Simulation summary

A Zn-on-Sn substitution (Zn_Sn) in Pd9Sn2Bi in P4/mmm, No. 123 (1 in every 4 substituted) was studied in PBEsol (remark: doubtful: the average over energy may be far from the value at the Fermi level itself, and can even change the other way), where its D(E) averaged from about 0.4 eV below to about 0.4 eV above EF equals 0.453 states/eV per atom.